When neutral S on the Zr site (site 2 of 2) in zirconium(IV) sulfide in C2/m, #12 (36-atom cell, S-rich) is calculated with SevenNet-0 (machine-learned potential), the formation energy is 1.33 eV.
When a neutral interstitial N atom in Zr$_{4}$InTe$_{8}$ in R$\bar{3}$m, #166 (26-atom cell, from the pure elements) is calculated with LDA (remark: doubtful: it includes the strain energy of another functional's geometry), the formation energy is -0.64 eV.
We ran MACE-MPA-0 (machine-learned potential) on a neutral vacant S site (site 1 of 5) in Cd$_{8}$S$_{7}$Se in Pmm2, #25 (32-atom cell, from the pure elements) and found that its formation energy is 2.79 eV.
When a neutral vacant O site in RbGeO$_{6}$I in P312, #149 (27-atom cell, from the pure elements) is calculated with HSE06 (remark: doubtful: it includes the strain energy of another functional's geometry), the formation energy is 1.45 eV.
When a neutral vacant O site (2-fold site) in K$_{3}$ScV$_{2}$O$_{8}$ in P$\bar{3}$m1, #164 (42-atom cell, from the pure elements) is calculated with PBEsol, the formation energy is 5.26 eV.
We ran r2SCAN on neutral Ga on the Co site in Mg$_{2}$Co$_{3}$Ga in R$\bar{3}$m, #166 (24-atom cell, from the pure elements) and found that its formation energy is -0.20 eV.
When neutral Mn on the Cu site in CuMn$_{2}$Se$_{4}$ in Fd$\bar{3}$m, #227 (28-atom cell, from the pure elements) is calculated with PET-OMat-S (machine-learned potential), the formation energy is 0.07 eV.
When a neutral vacant Ga site in Nb$_{2}$Co$_{2}$GaBi in I$\bar{4}$2d, #122 (24-atom cell, from the pure elements) is calculated with PBEsol, the formation energy is 5.15 eV.